First-principles data

With r2SCAN+rVV10, we obtain for a neutral Se-on-Ge antisite (site 2 of 3) in Ge3Sb2Se2Te4 [Cm] (33-atom cell, from the pure elements) a formation energy of 1.05 eV. With r2SCAN+SOC, we obtain for the neutral B interstitial (Bᵢ) in ZrTaC₂ [#166] (32-atom host supercell, chemical potentials taken from the elemental phases) a formation energy of 3.22 eV. Calculations on neutral interstitial Se (Seᵢ) in Ba₂ZnSe₃ [#62] (48-atom host supercell, chemical potentials taken from the elemental phases) with r2SCAN yield a formation energy of 1.46 eV. With rVV10, we obtain for neutral interstitial Cl (Clᵢ) in TcCl₃ [#12] (in the chlorine-rich limit, using a cell of 32 atoms) a formation energy of 1.52 eV. Calculations on a neutral Ti-on-Al antisite in TiAl2 [I4/mmm] (27-atom cell, Ti-rich) with PBEsol yield a formation energy of -0.84 eV. Calculations on a neutral Co vacancy defect (Vac_Co) in CrCo₂Ge Heusler alloy (32-atom host supercell, chemical potentials taken from the elemental phases) with MACE-MPA-0 (machine-learned potential) yield a formation energy of 0.32 eV. With PBEsol, we obtain for a neutral C vacancy defect (Va_C) (next to 3 Ta and 3 W) in Ta₅W₂VC₈ [#8] (48-atom host supercell, chemical potentials taken from the elemental phases) a formation energy of -0.13 eV. Calculations on a neutral C-on-Si antisite in Sc3SiC [Pm-3m] (35-atom cell, from the pure elements) with r2SCAN yield a formation energy of 3.97 eV. Calculations on a neutral Ca-on-Pb antisite defect (Ca_Pb) in CaPb₃ [#221] (in the calcium-rich limit, using a cell of 32 atoms) with vdW-DF2 (remark: doubtful: it includes the strain energy of another functional's geometry) yield a formation energy of -0.84 eV. Calculations on a neutral Mg vacancy defect (Vac_Mg) (12-fold site) in CaMg₈Cu₄ [#12] (26-atom host supercell, chemical potentials taken from the elemental phases) with r2SCAN yield a formation energy of 1.00 eV. With TM, we obtain for a neutral Se vacancy defect (Vac_Se) (site 3 of 3) in TaWSe₃Te [#187] (36-atom host supercell, chemical potentials taken from the elemental phases) (remark: doubtful: it includes the strain energy of another functional's geometry) a formation energy of 3.93 eV. With MACE-MPA-0+D3(BJ) (machine-learned potential), we obtain for a neutral Ge vacancy defect (Vac_Ge) in GeSeTe [#5] (36-atom host supercell, chemical potentials taken from the elemental phases) a formation energy of 1.17 eV. Calculations on neutral interstitial As (Asᵢ) in SrCu₄As₂ [#136] (28-atom host supercell, chemical potentials taken from the elemental phases) with HSE06 (remark: doubtful: it includes the strain energy of another functional's geometry) yield a formation energy of 2.84 eV. With MACE-MPA-0 (machine-learned potential), we obtain for a neutral Hg vacancy in HgGa2S2Se2 [P1] (35-atom cell, from the pure elements) a formation energy of 1.93 eV. Calculations on a neutral Au vacancy defect (Vac_Au) in LiAuP₂ [#9] (32-atom host supercell, chemical potentials taken from the elemental phases) with rev-vdW-DF2 (remark: doubtful: it includes the strain energy of another functional's geometry) yield a formation energy of 1.35 eV. Calculations on a neutral Sr vacancy in Sr2Au3Al4Sb [P-4m2] (30-atom cell, from the pure elements) with PET-OMAD-S (machine-learned potential) yield a formation energy of 2.88 eV. Calculations on neutral interstitial Ni (Niᵢ) in SrNi₆P₂ [#123] (36-atom host supercell, chemical potentials taken from the elemental phases) with PBEsol yield a formation energy of 1.46 eV. With HSE06, we obtain for a neutral Mg-on-Na antisite defect (Mg_Na) in kononovite (NaMgSO₄F) (32-atom host supercell, chemical potentials taken from the elemental phases) (remark: doubtful: it includes the strain energy of another functional's geometry) a formation energy of 3.51 eV. Calculations on a neutral Al-on-Ti antisite defect (Al_Ti) in alpha2-Ti₃Al (in the aluminum-rich limit, using a cell of 24 atoms) with r2SCAN yield a formation energy of -0.64 eV. Calculations on a neutral Ir vacancy in Zr2IrCo [R-3m] (32-atom cell, from the pure elements) with r2SCAN+rVV10 (remark: doubtful: it includes the strain energy of another functional's geometry) yield a formation energy of 2.92 eV. Calculations on a neutral Mo vacancy defect (Vac_Mo) in TaMo₄Si₃ [#15] (32-atom host supercell, chemical potentials taken from the elemental phases) with PBEsol yield a formation energy of 2.42 eV. With r2SCAN, we obtain for a neutral Ge vacancy defect (Vac_Ge) in Ti₃Ni₃Ge₂Si [#189] (27-atom host supercell, chemical potentials taken from the elemental phases) a formation energy of 3.38 eV. Calculations on a neutral Mo vacancy in ZrMo2N3 [P63/mcm] (36-atom cell, from the pure elements) with PBEsol yield a formation energy of 1.42 eV. Calculations on a neutral Mo vacancy defect (Vac_Mo) (site 2 of 3) in a sheet of NbMo₃S₈ (36-atom host supercell, chemical potentials taken from the elemental phases) with r2SCAN+rVV10 yield a formation energy of 7.35 eV.